Computed values

According to r²SCAN+rVV10, a film of ErNiSb (110) (F-43m) on GaAs (110) (F-43m) has an interfacial work of separation of 1.39 J m⁻², a d_min (film–substrate) of 2.39 Å and an interface dipole barrier of -0.860 eV.
According to r²SCAN+rVV10, a WSSe/WSi2N4 van der Waals heterostructure has an E_bind of 19.4 meV/Å², an interfacial distance of 3.36 Å and an interfacial dipole step ΔV of 0.129 eV.